Simulation summary

compound	symmetry	case	method	remark	mode-averaged phonon-defect scattering rate at ν = 1 THz [ns⁻¹]	mode-averaged phonon-defect scattering rate at ν = 1.5 THz [ns⁻¹]
ZnInGaO₄	R3m	B substituting for Zn, ordered model, charge +1, no free-carrier scattering, 1e20 defects/cm³	r2SCAN + T-matrix and Boltzmann transport	this method missed its lab check on dopants that give free carriers; the defect's scattering is probably a little low; the real, disordered material conducts heat much less well	0.54	4.7